DFT results

When cesium promethium fluoride (CsPm₃F₁₀) (No. 225) is calculated with r2SCAN, the mean atomic volume is 15.6 A^3/atom.

When MgV₄O₂₀P₄ (No. 2) is calculated with r2SCAN+U, the ΔEf is -2.46 eV/atom.